First-principles data

Q: What does DFT-PBEsol give for Cu2InGaO4 in C2/m, no. 12?
A: The elastic Debye temperature is 398.6 K.

Q: What does PET-OMAD-S (machine-learned potential) give for CuAl3 in P4/mmm?
A: The elastic Debye temperature is 418.5 K.